Hg2ZnSe2Te (I-4m2) | revPBE0 | theoretical Eg: 0.91 eV
Au1 F4 K1 (I4/mcm, tetragonal) | HSE06 | theoretical Eg: 4.77 eV
C5 Si3 Ti2 (P3m1, trigonal) | PBEsol | theoretical Eg: 1.16 eV
Fe2 Ti3 Zn1 (P4/mmm, tetragonal), at 5 GPa | HSE06 | theoretical Eg: 0.00 eV